First-principles data

Within PBEsol at r2SCAN's lattice, a vacancy–P defect pair (V(C)–P(Si)) in 3C-SiC [F4̄3m] (3C polytype, charge +2, C3v symmetry) is found to have a mean separation of the defect's phosphorus atom from 3 neighbouring carbon atoms of 1.825 angstrom.